When P substituting for Te (site 3 of 3) in BiSb3Se3Te3 (Cm) (1 in 9) is calculated with r2SCAN+D3(BJ), the substitutional energy is 1.14 eV.